Calculated properties

When tetragonal ScRhGe (space group P4/nmm, no. 129) is calculated with r2SCAN, the Sc 3d projected DOS at the Fermi level (states/eV per Sc atom) is 0.62, the Rh 4d projected DOS at the Fermi level (states/eV per Rh atom) is 0.25, the Ge 4s projected DOS at the Fermi level (states/eV per Ge atom) is 0.010 and the Ge 4p projected DOS at the Fermi level (states/eV per Ge atom) is 0.30.
We ran r2SCAN on tetragonal TiNb₅Sb₂ (space group P4̄m2, no. 115) and found that its enthalpy of formation is -0.4 eV/atom.
We ran r2SCAN on monoclinic NaCa₂LaO₄ (space group P2/m, no. 10) and found that its Bader partial charge averaged over Na sites is 0.86 e, its Bader partial charge averaged over Ca sites is 1.54 e, its Bader partial charge averaged over La sites is 2.00 e and its Bader partial charge averaged over O sites is -1.48 e.
When monoclinic ordered AuSe₀.₅S₀.₅ (space group Cm, no. 8) is calculated with HSE06, the calculated smallest valence-to-conduction band separation at the same k-point is 1.63 eV, the calculated band gap with SOC is 0.55 eV and the calculated SOC-corrected minimum direct gap is 1.57 eV.
When triclinic C₃₂H₂₀B₂F₂₀P₂ (space group P1̄, no. 2) is calculated with r²SCAN+rVV10, the average volume per atom is 10 Å³ per atom.
When monoclinic Ni₂HfSe₃ (space group P2₁/m, no. 11) is calculated with r²SCAN+rVV10, the average Bader volume per Ni atom is 12.5 Å3, the average Bader volume per Hf atom is 13.1 Å3 and the average Bader volume per Se atom is 27.9 Å3.
We ran r2SCAN on monoclinic Ca₂La₂PdPt₂ (space group C2/m, no. 12) and found that its unscreened free-carrier plasma energy ħω_p is 2.93 eV, its minimum unscreened plasma energy over polarizations is 2.55 eV, its lowest plasmon frequency is 10.36 eV, its negative of the ratio of the real to the imaginary part of the permittivity at 633 nm is 0.11, its absorptance averaged over the solar spectrum in the opaque limit is 47 % and its luminous transmittance of a 10 nm thick film is 43 %.
We ran r²SCAN+rVV10 shifted to the HSE06 gap on triclinic C₁₁H₁₅BO₃ (space group P1̄, no. 2) and found that its long-wavelength index of refraction is 1.71, its high-frequency dielectric constant ε_∞ is 2.91, its optical constant n at 589 nm is 1.74, its birefringence in the long-wavelength limit is 0.230, its birefringence Δn at 589 nm is 0.260 and its Abbe value is 29.
When trigonal LaCrPuO₆ (space group P3̄1c, no. 163) is calculated with r2SCAN, the valence-band effective DOS at 300 K is 1.1e+20 cm^-3, the splitting between the top valence band and the next same-spin band is 0.00 eV and the splitting between the highest spin-up and highest spin-down valence states is 1.42 eV.
We ran r2SCAN on Y2Co2Si (space group C2/c) and found that its calculated bandgap energy is 0.0 eV.
When orthorhombic Rh₇Sn₃B₂ (space group Cmmm, no. 65) is calculated with r2SCAN, the Rh 4d electron count per atom (filled states) is 8.4, the barycentre of the filled part of the Rh 4d band referenced to the Fermi energy is -2.94 eV, the Sn 5s electron count per atom (filled states) is 1.3, the barycentre of the filled part of the Sn 5s band referenced to the Fermi energy is -8.56 eV, the Sn 5p electron count per atom (filled states) is 2.4 and the barycentre of the filled part of the Sn 5p band referenced to the Fermi energy is -4.42 eV.
When orthorhombic iron(III) oxyfluoride (FeOF) (space group Pmc2₁, no. 26) is calculated with r²SCAN+U, the slope of E_g versus pressure is -0.6 meV/GPa, the calculated change in band gap per unit volumetric strain is 0.09 eV, the calculated volume deformation potential of the minimum direct band gap is -0.33 eV, the slope of ln(magnetic moment) vs. ln(volume) is 0.11 and the bulk modulus of elasticity is 146 GPa.
We ran r2SCAN on monoclinic La₃PdZn (space group C2/m, no. 12) and found that its maximum ρλ over the transport axes is 38.0 ×10⁻¹⁶ Ω m².
When hexagonal GdCuGe (space group P6₃/mmc, no. 194) is calculated with r2SCAN, the average Bader volume per Gd atom is 17.8 Å3, the average Bader volume per Cu atom is 16.8 Å3 and the average Bader volume per Ge atom is 24.2 Å3.
We ran r²SCAN+U on A-site-ordered perovskite BiCu₃Cr₄O₁₂ and found that its ε″ (interband, 0.5 eV) is 14, its ε″ (interband, 0.75 eV) is 5.7, its ε″ (interband, 1 eV) is 4.6, its ε″ (interband, 1.25 eV) is 3.9, its ε″ (interband, 1.5 eV) is 2.2 and its ε″ (interband, 2 eV) is 1.7.
When orthorhombic PrRhC₂ (space group Amm2, no. 38) is calculated with r2SCAN, the unscreened free-carrier plasma energy ħω_p is 2.34 eV, the minimum unscreened plasma energy over polarizations is 2.13 eV, the lowest plasmon frequency is 13.65 eV, the absorptance averaged over the solar spectrum in the opaque limit is 58 %, the luminous transmittance of a 10 nm thick film is 32 % and the width of the hyperbolic region is 0.00 eV.
We ran r2SCAN on monoclinic GaZrF₅ (space group C2/c, no. 15) and found that its average Bader volume per Ga atom is 25.6 Å3, its average Bader volume per Zr atom is 10.0 Å3 and its average Bader volume per F atom is 17.2 Å3.
We ran r²SCAN+rVV10 on monoclinic K₂NaInCl₆ (space group P2₁/c, no. 14) and found that its V_zz(K) is -0.69 ×10²¹ V/m², its EFG asymmetry parameter η at the K site is 0.16, its abs(C_Q) for K is 1.00 MHz, its position of the highest-frequency peak in the potassium NQR spectrum is 0.504 MHz, its V_zz(Na) is 0.138 ×10²¹ V/m² and its EFG asymmetry parameter η at the Na site is 0.85.
When Mn5FeRh6 (space group Immm) is calculated with r2SCAN, the maximum ρλ over the transport axes is 34.4 ×10⁻¹⁶ Ω m².
We ran r²SCAN+U on Ca3Cr3(PO4)4 (space group P-1) and found that its conduction-band effective mass is 38.00 mₑ.
When beta-YDS (space group C2/m, no. 12) is calculated with GW (G0W0 from r²SCAN), the calculated bandgap energy is 7.6 eV.
When cubic RaTiO₃ (space group Pm3̄m, no. 221) is calculated with r2SCAN, the ΔE_hull is 28 meV/atom, the cohesive energy E_c is 6.20 eV/atom, the density is 8.04 g/cm^3 and the formation energy per atom including spin-orbit coupling is -3.261 eV/atom.
When tetragonal osmium(VIII) oxide (OsO₄) (space group I4̄2m, no. 121) is calculated with r²SCAN+rVV10 shifted to the HSE06 gap, the direct optical absorption onset E_onset at 1 μm⁻¹ is 4.77 eV, the calculated absorption edge offset above E_g is 0.25 eV, the direct optical absorption onset E_onset at 10 μm⁻¹ is 4.89 eV, the α_dir(589 nm) is 0.00 per μm and the ideal solar cell efficiency η (thickness L = 0.5 μm, direct absorption) is 0.0 %.
We ran r2SCAN on orthorhombic LaPdIn (space group Pnma, no. 62) and found that its unscreened free-carrier plasma energy ħω_p is 2.71 eV, its minimum unscreened plasma energy over polarizations is 2.36 eV, its lowest plasmon frequency is 11.84 eV, its negative of the ratio of the real to the imaginary part of the permittivity at 633 nm is 0.07, its absorptance averaged over the solar spectrum in the opaque limit is 43 % and its luminous transmittance of a 10 nm thick film is 26 %.